DFT results

CaHgO2 (R-3m, No. 166) by r²SCAN -> formation energy -1.93 eV per atom
Co3MnSe8 (R-3, No. 148) by r²SCAN -> formation energy -0.37 eV per atom
Pt2InAl2 (P63/mmc) by r²SCAN -> formation energy -0.84 eV per atom
Cl4NaTl3 (I-43m, No. 217) by r2SCAN+rVV10 -> formation energy -1.40 eV per atom
LaCrO4 (P21/c) by r2SCAN+U -> formation energy -2.79 eV per atom
InNaTe2 (Ibam, No. 72) by r2SCAN+rVV10 -> formation energy -0.73 eV per atom
Mg2PrRh2Zn2 (P42/mnm, No. 136) by r²SCAN -> formation energy -0.48 eV per atom
CuLiSe (P42/mmc, No. 131) by HSE -> formation energy -0.81 eV per atom
AlCl5Cs3I (F-43m, No. 216) by GGA-PBE -> formation energy -1.78 eV per atom
CoF6Pd2 (P42/mnm, No. 136) by r2SCAN+U -> formation energy -1.73 eV per atom
B2KNbO6 (Pmn21, No. 31) by HSE -> formation energy -2.60 eV per atom
H3PS (P-1, No. 2) by r2SCAN+rVV10 -> formation energy -0.08 eV per atom
thortveitite-type magnesium diarsenate by HSE -> formation energy -1.94 eV per atom
LaO6Ra2Re (Fm-3m, No. 225) by HSE -> formation energy -2.57 eV per atom
RhO (P42/mmc) by r²SCAN -> formation energy -0.67 eV per atom [experimental value: RhO (phase not stated): formation enthalpy = -21.7 kcal/mol (298 K)]
B3K2MgP5 (P21, No. 4) by r2SCAN+rVV10 -> formation energy -0.50 eV per atom
SrIn2P2 (P63/mmc) by r2SCAN+rVV10 -> formation energy -0.78 eV per atom
beryllium dichloride (BeCl2) (I213, No. 199) by r2SCAN0 -> formation energy -1.66 eV per atom [experimental value: BeCl2 (phase not stated): formation enthalpy = -468.6 kJ/mol (298 K)]
Tm3Pt (Pm-3m) by GGA-PBE -> formation energy -0.41 eV per atom
AsGaMn3 (P4/nmm, No. 129) by GGA-PBE -> formation energy -0.12 eV per atom
CrVO4-type gallium orthophosphate (Cmcm, No. 63) by r²SCAN -> formation energy -2.28 eV per atom [experimental value: GaPO4 (trigonal, P3121): formation enthalpy = -1413 kJ/mol]
CsFeOSe (C2/m) by r²SCAN -> formation energy -1.34 eV per atom
CaNiSi2Y (C2/m, No. 12) by r²SCAN -> formation energy -0.73 eV per atom
ClLuO2Pb (P21/m, No. 11) by HSE -> formation energy -2.38 eV per atom